crystal; symmetry; case; functional; remark; formation energy per atom [eV per atom]
Nb4WCN4; R3m; -; PBEsol; doubtful: it includes the strain energy of another functional's geometry; -0.9
ordered Pd3Li3ZnSn0.5Ge0.5; Fmm2; -; PBE; -; -0.4
Na2BiSbO4; C2; C2 order with 67% unlike pairs; MACE-MPA-0+D3(BJ) (machine-learned potential); -; -1.7
ordered Zn0.5Hg0.5S; R-3m; -; MACE-MPA-0 (machine-learned potential); -; -0.2
ordered Mg0.2Cd0.4Zn0.4Se; C2/m; -; MACE-MPA-0 (machine-learned potential); -; -0.6
PdIrGe; P4/nmm; -; SevenNet-l3i5 (machine-learned potential); -; -0.3
La2YAl3O9; P4/mmm; -; MACE-MPA-0 (machine-learned potential); -; -3.4
Mn2PCl; Cm; -; PBE; doubtful: it includes the strain energy of another functional's geometry; -0.1